Computed values

compound	symmetry	functional	remark	formation energy [eV per atom]
Au2PtZn4	R-3m	r2SCAN meta-GGA	-	-0.33
Zr2AuGa	P4/mmm	r2SCAN meta-GGA	-	-0.59
RbPbBr3	Pnma	GGA-PBEsol	-	-1.40
SnSbO2I	I4mm	HSE06 hybrid DFT	-	-1.02
HfAuZn2	Fm-3m	rSCAN	-	-0.21
Mg2CdPd3Zn2	Immm	rev-vdW-DF2	doubtful: it includes the strain energy of another functional's geometry	-0.51
Sc3WO	Pm-3m	DFT-LDA	-	-1.23
GaAl3AsSb3	Amm2	rev-vdW-DF2	-	-0.23
CdB2GeO6	R-3	DFT-LDA	doubtful: it includes the strain energy of another functional's geometry	-2.25
AgCuF6	R-3	HSE06 hybrid DFT	-	-1.19
MgTiF6	C2/m	RPA@r²SCAN	doubtful: it includes the strain energy of another functional's geometry	-3.60
Mg3Sc3Rh2	P-62m	GGA-PBEsol	-	-0.46
CuAuGa2S4	I-4	r²SCAN+rVV10	doubtful: it includes the strain energy of another functional's geometry	-0.62
InSbSSe2	P3m1	RPA@r²SCAN	-	-0.48
Cs2NaAlH6	Fm-3m	PET-MAD-S 1.6+D3(BJ) (machine-learned potential)	-	-0.32
In6GaNAs6	R3m	r2SCAN meta-GGA	-	-0.17